Computed values

formula	space group	functional	absorption cross section per unit volume of a small sphere in water from 400 to 700 nm [μm²/μm³]	absorption cross section per unit volume of a small sphere in water from 700 to 1350 nm [μm²/μm³]
Ga<sub>3</sub>Mg<sub>2</sub>Rh<sub>4</sub>	No. 12	DFT-r2SCAN	18	6.9
PrRu4P12 (praseodymium ruthenium phosphide)	Im-3, #204	DFT-r2SCAN	5.2	1.6